First-principles data

1. KTlS (P63/mmc): r2SCAN formation energy -0.7 eV per atom
2. AgP3Se6 (R3): optB86b-vdW formation energy 0.0 eV per atom
3. ordered InSb0.5As0.5 (Pmc21): HSE06+D3 formation energy -0.2 eV per atom
4. Na5InO4 (P-42m): r2SCAN formation energy -1.4 eV per atom
5. Li7Rh (Fmm2): r2SCAN formation energy 0.0 eV per atom
6. La2Th2GeS5 (Pmn21): PBE formation energy -1.8 eV per atom
7. RbNaSnSe2 (Pnma): r2SCAN+rVV10 formation energy -1.0 eV per atom
8. inverse Heusler Fe2RhSi: r2SCAN formation energy -0.4 eV per atom